Simulation summary

According to DFT-LDA, a Zr_{Hf} center in rhombohedral Hf2AuAl3 (space group #166) (25% Zr-doped) has a density of states N(E) averaged over approximately EF ± 0.4 eV of 0.642 states/eV per atom.

At the r2SCAN+rVV10 level, a C_{P} center (next to 4 Mo and 2 W) in orthorhombic TaWMoP3 (space group #38) (16.7% C-doped) shows a density of states N(E) averaged over approximately EF ± 0.4 eV of 0.363 states/eV per atom.

At the r2SCAN+D3(BJ) level, a v_{Cd}^{0} center (next to 2 Cl and 4 I) in rhombohedral ordered CdI1.5Cl0.5 (space group #166) (24-atom simulation cell) shows a cell spin magnetic moment of 1.998 Bohr magnetons and a largest atomic spin magnetic moment of 0.307 Bohr magnetons.

According to HSE03, tetragonal TiSnO4 (1 0 0) (space group #119) (7.7 Å slab) has a computed minimum direct band gap of 4.354 eV.